Calculated properties

## CuAu-ordered GaAlN<sub>2</sub>
DFT (LDA) results
volume: 10.6 Å³ per atom

## Cu2GaAlTe4 in I-4, -0.5% biaxial strain in the (001) plane
DFT-PBEsol results
lattice constant a: 5.965 Å
lattice constant c: 12.03 Å
density: 5.698 g/cm³
mean distance to the nearest neighbour: 2.567 Å
shortest distance from Te to its first shell of neighbours: 2.543 Å
longest distance from Te to its first shell of neighbours: 2.640 Å

## Cd<sub>2</sub>ZnF<sub>2</sub>Br<sub>4</sub> in #47
DFT-PBEsol results
volume: 28.1 Å³ per atom

## ReTiTe<sub>4</sub> in #187
DFT-PBEsol results
density of states within about 0.2 eV of the Fermi level: 0.722 states/eV per atom